Computed values

compound & symmetry & case & method & remark & result \\
\hline
single Mo adatom on the W(110) surface alloy with 25 at.% Pt in the outermost layer & - & - & r2SCAN+rVV10 & not checked against measurements; the added element's arrangement is assumed & hopping diffusion barrier in the easiest direction 1.172 eV; barrier for exchange with a surface atom 1.168 eV \\
Ir & Fm$\bar{3}$m & under a constant hydrostatic pressure of 8 GPa, in shear on (111) along [11-2], other stresses relaxed, stress and strain counted from the hydrostatic state & r²SCAN & not checked against measurements; approximate; only a few wavevectors were tested & true stress at the first instability (by a soft phonon) 19.8 GPa; engineering shear strain at the first instability 11.2 % \\
bare TiN(100) & - & Cl atom (in Cl2Hf; bonded to Hf, and to Ti of the surface; one of 2 alike) of the adsorbed product of the step HfCl3* → HfCl2* + Cl* (earlier: HfCl4 dissociates at its bond to Cl), coverage 0.86 per nm² & RPBE ΔSCF on r2SCAN+rVV10 geometries & its lab check passed, but had no case like this; the product may have lower forms & core-level Cl 2p3/2 binding energy (from the Fermi level, calibrated to one measured line) 199.59 eV \\
Al$_3$N$_4$Y & Cm & Cr on the Y site, an ordered alloy & r2SCAN with HSE06 band edges & this method missed its lab check & lowest stable charge -1 e \\